{"formula": "the reaction AlH(CH3)2* + CuI* → AlH(CH3)2I* + Cu* on Al/Cu-terminated θ-CuAl2(101)", "xc": "harmonic transition-state theory on r²SCAN+rVV10//rev-vdW-DF2", "remark": "the same calculation in rev-vdW-DF2 missed its lab check on barriers; a bond is so stretched that an adsorbate may be little more than its pieces", "log10 k_b (s⁻¹ per site, unit coverages) at 300 °C": 3.9}
{"formula": "hydroxylated (101) surface of α-cristobalite SiO2, 4.9 OH nm⁻², all single silanols", "case": "reaction O-SiHCl2* + O3 → O-SiCl2(OOOH)* (oxidant's insertion; following O-H* + SiHCl3 → O-SiHCl2* + HCl; the grafted Si is bonded to one O of the surface), slab model with a 1.63 nm² lateral cell", "xc": "transition-state theory on rev-vdW-DF2//r²SCAN+rVV10", "remark": "not checked against measurements; its electronic state is in doubt; one determinant describes ozone poorly", "log10 k (s⁻¹) for barrier crossing from the adsorbed state, 300 °C": 9.3, "log10 k (s⁻¹) for barrier crossing from the adsorbed state, 400 °C": 9.7}
{"formula": "RuCp2 adsorbed on Si(111), with one F on each top Si atom", "case": "adsorbed without dissociation, 0.87/nm²", "xc": "r²SCAN+rVV10", "remark": "not checked against measurements; the gap nearly closes, so it's sensitive to the cell and method; an idealized termination", "E_ad (negative values indicate attraction to the surface) [eV]": -0.38}
{"formula": "gaseous SeCl2", "case": "name: selenium dichloride", "xc": "G0W0@ωB97X-D3(BJ)//ωB97X-D3(BJ)", "ionisation energy of occupied level 1, counted from the highest, degenerate levels grouped [eV]": 9.4, "ionisation energy of occupied level 2, counted from the highest, degenerate levels grouped [eV]": 12.2, "ionisation energy of occupied level 3, counted from the highest, degenerate levels grouped [eV]": 12.5, "ionisation energy of occupied level 4, counted from the highest, degenerate levels grouped [eV]": 13.6, "ionisation energy of occupied level 5, counted from the highest, degenerate levels grouped [eV]": 14.3, "ionisation energy of occupied level 6, counted from the highest, degenerate levels grouped [eV]": 15.1}
{"formula": "baddeleyite-type HfO2", "case": "complex of a tungsten atom occupying a hafnium lattice site and interstitial oxygen, charge +1, spin 1/2, about C1 symmetry, nucleus: O with 3 Hf at 2.05 to 2.11 Å, 4.35 Å from the atom with the most spin", "xc": "r²SCAN on HSE06 geometries", "remark": "this charge is never the stable one; the sign means little, as η is near 1", "¹⁷O C_Q [MHz]": 0.69}
{"formula": "the aqueous cleavage of the Si-B bond of SiF3-BH3⁻ (a cluster model of boron-doped silicon) by OH⁻", "case": "3 further explicit waters, etchant at 1 mol/L, associative path", "xc": "ωB97M-V/SMD//B3LYP-D4", "remark": "this method missed its lab check; continuum solvation is poor at so high a charge", "ΔG(INT3, adduct) vs. separated reactants at 25 °C [kJ mol⁻¹]": 2.6, "free energy of the product complex with respect to the isolated reactants at 25 °C [kJ mol⁻¹]": -111.0}
{"formula": "third transition state in the aqueous cleavage of the Si-O bond of Si(OSiH3)2(O⁻)-OSiH3 (a cluster model of SiO2 in an alkali) by HF with H3O⁺", "case": "3 further explicit waters, etchant at 1 mol/L, its parts already together, associative path; at this point: Si-O breaks", "xc": "B3LYP-D4/C-PCM", "silicon–oxygen separation along the bond to the leaving group [angstrom]": 2.287, "modulus of the imaginary frequency ω_i [1/cm]": 121}
{"formula": "Al(C2H5) on the Al/Cu-terminated η2-CuAl(001) surface, with a the longest and b the shortest cell axis", "xc": "rev-vdW-DF2", "remark": "this method missed its lab check", "formation energy relative to Al(s), CH4(g) and H2(g) [eV]": 1.00}